At the r2SCAN level, a Hg dopant on a Si site (HgSi) in α-quartz SiO2 (lowest formation energy configuration for each q) (remark: a doubtful state; depends on the cell's size; not checked against measurements) shows a lowest principal value of the force dipole tensor at defect charge q = 0 (positive when it dilates the crystal) of -7.8 eV, a middle principal value of the elastic dipole tensor Pij at q = 0 (positive = expands the crystal) of 12.1 eV and a largest eigenvalue of the defect force-dipole tensor at charge 0 (positive when the defect expands the lattice) of 22.7 eV.
At the r2SCAN+rVV10 level, a vacuum-separated HfO2 (001) slab containing 6 cation planes and constructed from the non-centrosymmetric orthorhombic structure (space group Pca2_1) (polar axis c, 1×2 cell, with 2 × (OH⁻ added on the positive face and H⁺ added on the negative face), doped with 1 La for Hf and 1 interstitial H per 52 Å² cell, dopants in the outermost cation layer at the polarization's negative face) (remark: this method missed its lab check) shows an E_seg(La) relative to mid-slab sites (negative if the segregated site is preferred) of -2.388 eV per La.